Simulation summary

InGaZnO4 with an amorphous structure, O atom (bonded to 2 In, 1 Ga and 1 Zn; 3.20 Å from the defect) at an O vacancy holding one H (charge -1; as H on metal; the missing O was bonded to 2 In and 1 Zn; nearest metals In at 1.9 Å, Zn at 2.2 Å, In at 2.2 Å, Ga at 3.3 Å and Ga at 3.6 Å) / HSE06 on r2SCAN geometries (remark: such values missed their lab check; a learned potential made the glass; it may ionize in a larger cell; metals trap two of the electrons, and in HSE06 such forms are almost never as stable as charge +1; includes a lasting rearrangement of the glass) / ¹⁷O QCC (C_Q): 3.13 MHz
amorphous In-Ga-Zn-O (In:Ga:Zn = 2:1:1), O atom (bonded to 2 In and 1 Ga at 1.90 to 2.11 Å), defect-free, quenched sample 5 / LAK on r2SCAN geometries (remark: such values missed their lab check; a learned potential made the glass) / ¹⁷O QCC (C_Q): 4.45 MHz
amorphous In-Ga-Zn-O (In:Ga:Zn = 2:2:1), O atom (bonded to 3 In at 2.05 to 2.14 Å), defect-free, quenched sample 2 / DFT-r2SCAN (remark: such values missed their lab check; a learned potential made the glass) / ¹⁷O QCC (C_Q): 3.32 MHz / electric-field-gradient (EFG) asymmetry η: 0.75
amorphous In-Ga-Zn-O (In:Ga:Zn = 5:1:6), O atom (bonded to 2 In and 1 Zn; 2.90 Å from the defect) at interstitial H (charge +1; as a hydroxyl; nearest metals Zn at 2.3 Å, Zn at 2.5 Å, In at 2.5 Å, In at 2.7 Å and In at 2.9 Å) / LAK on r2SCAN geometries (remark: such values missed their lab check; a learned potential made the glass) / ¹⁷O QCC (C_Q): 4.71 MHz
In2O3 with an amorphous structure, O atom (bonded to 3 In at 2.03 to 2.10 Å), defect-free, quenched sample 2 / r2SCAN with semicore states (remark: such values missed their lab check; a learned potential made the glass) / ¹⁷O QCC (C_Q): 5.98 MHz